Calculated properties

Formula & Case & Theory & Remark & Length of each of the 3 shortest Na–Si contacts, counting neighbors of Na and of its unrelaxed position [Å] & Length of each of the 2 shortest Na–C contacts, counting neighbors of Na and of its unrelaxed position [Å] & Sodium–carbon separation (3rd closest C atom neighbouring Na or its initial position) [Å] & Na–Si distance (4th nearest Si among the neighbors of Na and of its original site) [Å] \\
\hline
β-CSi & Na substituting for C, defect charge +3, Na relaxes away from the ideal site & DFT-PBEsol & from a small supercell, whose images affect the defect strongly & 2.35 & 2.40 & 2.42 & 2.87 \\